Simulation summary

Within rigid-ion Morse (force field), a (010)-oriented orthorhombic Zn2SiO4 surface in Pbam (thickness t = 14.1 Å) is found to have an E_surf of 1.62 J/m².
Within DFT-PBE, the (110) surface of Ru2PtNi in P4mm (3.8 Å film) is found to have an E_surf of 2.40 J/m².
a (010)-oriented monoclinic Cu4LaCaGe4 surface in C2/m (thickness t = 4.2 Å) was studied in DFT-PBE, where its E_surf equals 1.07 J/m².
a (11-20)-oriented hexagonal In3ScC3 surface in P-6m2 (thickness t = 5.7 Å) was studied in DFT-PBEsol, where its E_surf equals 1.13 J/m².
a (001)-oriented FeB-type NiY surface (thickness t = 8.1 Å) was studied in DFT-PBE (remark: doubtful: it includes the strain energy of another functional's geometry), where its E_surf equals 1.33 J/m².
Within RPBE, the (0001) surface of beta-Si3N4 in P63/m (4.4 Å film) (remark: doubtful: it includes the strain energy of another functional's geometry) is found to have an E_surf of 2.75 J/m². Experiment gives Si3N4 (phase not stated) a mean surface energy of 1.8 J/m² (clean powder surface).
Within PET-OMat-S (machine-learned potential), the (100) surface of RuNiSi2 in Pmn21 (9.0 Å film) is found to have an E_surf of 1.81 J/m².
Within DFT-PBE, a (110)-oriented cubic VMn surface in Pm-3m (thickness t = 8.0 Å) (remark: doubtful: it includes the strain energy of another functional's geometry) is found to have an E_surf of 3.14 J/m².
Within DFT-PBE, a (110)-oriented orthorhombic NbTiSi4 surface in F222 (thickness t = 4.1 Å) (remark: doubtful: it includes the strain energy of another functional's geometry) is found to have an E_surf of 1.97 J/m².
a (11-20)-oriented rhombohedral AlBN2 surface in R3m (thickness t = 7.2 Å) was studied in DFT-r2SCAN (remark: doubtful: it includes the strain energy of another functional's geometry), where its E_surf equals 1.32 J/m².
Within PET-OMat-S (machine-learned potential), a (001)-oriented cubic PdSe2 surface in Pa-3 (thickness t = 6.2 Å) is found to have an E_surf of 0.19 J/m².
A (001) slab of clausthalite (PbSe) (thickness t = 9.3 Å) was studied in PET-OMAD-S (machine-learned potential), where its E_surf equals 0.28 J/m².
Within DFT-PBEsol, a (001)-oriented tetragonal CuHfGe surface in I4/mmm (thickness t = 6.7 Å) is found to have an E_surf of 1.91 J/m².
Within PW91, a (001)-oriented tetragonal AgZr2 surface in I4/mmm (thickness t = 11.9 Å) (remark: doubtful: it includes the strain energy of another functional's geometry) is found to have an E_surf of 2.24 J/m².
a (11-20)-oriented wurtzite GaSb surface (thickness t = 10.8 Å) was studied in DFT (LDA) (remark: doubtful: it includes the strain energy of another functional's geometry), where its E_surf equals 0.58 J/m².
a (10-11)-oriented ε-In2S3 surface (thickness t = 11.0 Å) was studied in WC (remark: doubtful: it includes the strain energy of another functional's geometry), where its E_surf equals 0.46 J/m².
Within DFT-r2SCAN, the (110) surface of BaHg in Pm-3m (11.6 Å film) (remark: doubtful: it includes the strain energy of another functional's geometry) is found to have an E_surf of 0.46 J/m².
Within DFT-PBEsol, a (001)-oriented orthorhombic BiZn surface in Pbca (thickness t = 8.3 Å) is found to have an E_surf of 0.22 J/m².
Within DFT-PBE, a (11-20)-oriented rhombohedral BiNaSSe surface in R3m (thickness t = 6.1 Å) (remark: doubtful: it includes the strain energy of another functional's geometry) is found to have an E_surf of 0.54 J/m².
a (010)-oriented orthorhombic TiSi surface in Cmmm (thickness t = 10.3 Å) was studied in DFT-PBE (remark: doubtful: it includes the strain energy of another functional's geometry), where its E_surf equals 1.11 J/m².
Within optB86b-vdW, a (110)-oriented rocksalt RbH surface in Fm-3m (thickness t = 12.6 Å) is found to have an E_surf of 0.35 J/m².
a (10-10)-oriented hexagonal Al5Nb surface in P6322 (thickness t = 13.0 Å) was studied in MACE-MPA-0 (machine-learned potential), where its E_surf equals 1.92 J/m².
a (0001)-oriented rhombohedral LuOF surface in R-3m (thickness t = 6.2 Å) was studied in DFT-r2SCAN, where its E_surf equals 1.18 J/m².
a (0001)-oriented Na3As-type Na3Sb surface (thickness t = 14.2 Å) was studied in revPBE (remark: doubtful: it includes the strain energy of another functional's geometry), where its E_surf equals 0.21 J/m².
Within MACE-MPA-0 (machine-learned potential), the (10-10) surface of Co2NiSi6 in P-3m1 (13.2 Å film) is found to have an E_surf of 1.64 J/m².
Within DFT-PBEsol, a (010)-oriented orthorhombic NiTiZrSi3 surface in Amm2 (thickness t = 5.6 Å) is found to have an E_surf of 2.05 J/m².
Within PET-OMAD-S (machine-learned potential), a (11-20)-oriented rhombohedral AlAg surface in R-3m (thickness t = 10.2 Å) is found to have an E_surf of 1.16 J/m².
Within rSCAN, the (110) surface of rock-salt LiCl in Fm-3m (5.4 Å film) (remark: doubtful: it includes the strain energy of another functional's geometry) is found to have an E_surf of 0.44 J/m².
Within DFT-PBEsol, a (11-20)-oriented hexagonal GaTi2 surface in P63/mmc (thickness t = 9.0 Å) is found to have an E_surf of 2.01 J/m².
Within DFT-PBE, a (11-20)-oriented rhombohedral Al3GaO6 surface in R-3 (thickness t = 9.7 Å) (remark: doubtful: it includes the strain energy of another functional's geometry) is found to have an E_surf of 1.55 J/m².
Within DFT-PBE, a (11-20)-oriented rhombohedral AgIrLa2Sb2 surface in R3m (thickness t = 4.7 Å) is found to have an E_surf of 0.67 J/m².
The (11-20) surface of NbWMo in P3m1 (11.2 Å film) was studied in revPBE (remark: doubtful: it includes the strain energy of another functional's geometry), where its E_surf equals 2.62 J/m².